Calculated properties

wurtzite AlN with Ca on 12.5% of the cation sites and Hf on 12.5% of the cation sites, stress-free, one quasi-random Al36Ca6Hf6N48 cell | LDA (remark: not checked against measurements) | a 3.238 Å | lattice constant c 5.024 Å
SrAg2Ge2 [I4/mmm] | r²SCAN | lattice constant a 4.457 Å | lattice parameter c 10.817 Å; vs expt.: a = 4.45, c = 10.85 Å (ThCr2Si2 type)